| crystal | symmetry | system | theory | surface energy per unit area [J m-2] |
|---|---|---|---|---|
| CuGe2SiSbTe(0001) surface | P3m1 | - | r2SCAN+rVV10 | 0.51 |
| ordered Ta1.5Nb0.5Ni(012) surface | Fmm2 | non-spin-polarized | r²SCAN | 2.92 |